First-principles data

Calculations on AgCuCdSiS₄ [I-4] with r2SCAN meta-GGA yield a shear modulus G of 23 GPa and a Young's modulus of elasticity of 63 GPa.